Ti2ZrSe5Te (space group P3m1), -1.5% (0001) biaxial strain
functional: r2SCAN+rVV10
perpendicular strain ε⊥ along the (0001) normal: 0.811 %

Y4IrTe3 (space group Cmmm), ordered, space group P2/m
functional: PET-OMAD-S (machine-learned potential)
volume per atom: 27.2 Å³ per atom

TaNb2Si6 (space group P1)
functional: r2SCAN+rVV10
formation energy from the elements: -0.54 eV atom⁻¹

Sc3Te4 (space group I-43d)
functional: MACE-MPA-0 (machine-learned potential)
remark: without LO-TO splitting
top zone-centre optical mode: 175 cm⁻¹

La3Cu2Sn4 (space group C2/m), -2% (100) biaxial strain
functional: DFT (r2SCAN)
first-shell La bond distance (max.): 3.700 Å
perpendicular strain ε⊥ along the (100) normal: 1.736 %

Pb5BeS3Se3 (space group P3m1), keeping the Hg5BeS3Se3 lattice
functional: PBE0
calculated direct gap Eg,dir: 1.615 eV

Hf5Ru3 (space group P4/mmm)
functional: DFT-LDA
D(E) averaged from about 0.2 eV below to about 0.2 eV above EF: 0.704 states/eV per atom

Ba6Re2N6O (space group R-3)
functional: SOGGA
D(E) averaged from about 0.4 eV below to about 0.4 eV above EF: 0.551 states/eV per atom
highest spin magnetic moment among all atomic sites: 0.000 μ_B

PbSi5Ge6 (space group P3m1)
functional: HISS+SOC
D(E) averaged from about 0.4 eV below to about 0.4 eV above EF: 0.105 states/eV per atom

WRu5Si4 (space group P4/mmm)
functional: SevenNet-0 (machine-learned potential)
G_VRH: 56.04 GPa
isotropic Young's modulus in the Voigt–Reuss–Hill (VRH) scheme: 157.4 GPa
elastic stiffness constant C11: 342.6 GPa
elastic stiffness constant C12: 223.7 GPa
elastic stiffness constant C13: 244.7 GPa
elastic stiffness constant C33: 370.4 GPa

MnAu3In (space group P21/m)
functional: hybrid DFT (HSE06)
net magnetization: 0.90 Bohr magnetons per atom

Zr8V3CrIr4 (space group Pm-3m)
functional: DFT (r2SCAN)
formation energy from the elements: -0.52 eV atom⁻¹

Al5As4Bi (space group I-4)
functional: DFT (r2SCAN)
calculated Eg: 1.57 eV

Pd4NiAuSn2 (space group Pmmm)
functional: SevenNet-0 (machine-learned potential)
formation energy from the elements: -0.37 eV atom⁻¹

Nb2O5 (space group C2/m)
functional: hybrid DFT (HSE06)
remark: doubtful: a label or description may not fit the structure that was computed
calculated direct gap Eg,dir: 4.284 eV
hole conductivity effective mass (directional harmonic mean): 1.180 m0
expt.: Nb2O5 (orthorhombic, Pbam): band gap = 3.5 eV

W2Ru7Ni (space group P3m1)
functional: hybrid DFT (HSE06)
volume per atom: 13.5 Å³ per atom

MnAu2Ag6 (space group P-1)
functional: DFT (PBEsol)
D(E) averaged from about 0.2 eV below to about 0.2 eV above EF: 0.350 states/eV per atom
spin polarization near the Fermi level: -19.67 %
G_VRH: 36.11 GPa
isotropic Young's modulus in the Voigt–Reuss–Hill (VRH) scheme: 99.10 GPa
highest spin magnetic moment among all atomic sites: 4.086 μ_B
polycrystalline Poisson's ratio ν (Hill average): 0.372

Y3Cu3SeS5 (space group P31m)
functional: DFT (PBEsol)
formation energy from the elements: -1.41 eV atom⁻¹

Na2LiSbSe4 (space group I-4)
functional: WC
remark: doubtful: it relaxed to a cell whose proportions differ from the given one's by over 8%
volume per atom: 26.6 Å³ per atom

Ca4Hf3RuO12 (space group P4/mmm)
functional: PBEsol+DMFT
maximum long-time d-shell magnetic moment in the paramagnetic phase: 1.450 μ_B
highest instantaneous on-site magnetic moment of the d electrons: 1.933 μ_B
m*/m_band: 3.651

fluorite ZrO2
functional: DFT-LDA
remark: doubtful: it includes the strain energy of another functional's geometry
formation energy from the elements: -3.84 eV atom⁻¹
expt.: ZrO2 (phase not stated): formation enthalpy = -1101.3 kJ/mol (298 K)

Ba2MnSeO6 (space group P4/mmm)
functional: PBEsol+DMFT
remark: not the ground state
maximum long-time d-shell magnetic moment in the paramagnetic phase: 3.331 μ_B
highest instantaneous on-site magnetic moment of the d electrons: 3.515 μ_B

Al5B2P5As2 (space group Imm2)
functional: DFT (r2SCAN)
hole conductivity effective mass (directional harmonic mean): 0.408 m0

NiRu3Co2 (space group Amm2)
functional: DFT (r2SCAN)
net magnetization: 0.65 Bohr magnetons per atom